Calculated properties

| formula | case | theory | remark | Fermi level at the 0/-1 charge-state crossover, relative to the monolayer WS2 VBM [eV] | (0/-1) thermodynamic charge transition level referenced to the conduction-band minimum of monolayer WS2, positive downward [eV] | thermodynamic charge-state transition energy (0/-1) measured from the valence band top of amorphous HfO2 [eV] | (0/-1) charge transition level below the CBM of amorphous HfO2 [eV] |
|---|---|---|---|---|---|---|---|
| W_Hf substitutional defect near the interface of amorphous HfO2 on 1L WS2 | z = 2.2 Å into a-HfO2 (z = 0 at interface 1), bonding neighbors: 7 O | HSE06+D3(BJ) | one site in one model; a metastable level; the defect moves or rebonds away from this site; this method missed its lab check | 1.96 | 0.11 | 3.23 | 2.33 |